Simulation summary

- Ca4Au (Pm-3m): r2SCAN Js 0.009 T, spin polarisation P(EF) 13 %
- chloraluminite (AlCl3·6H2O): HSE06 calculated minimum vertical gap between the valence and conduction bands 6.66 eV, bandgap calculated with spin–orbit coupling (SOC) 6.65 eV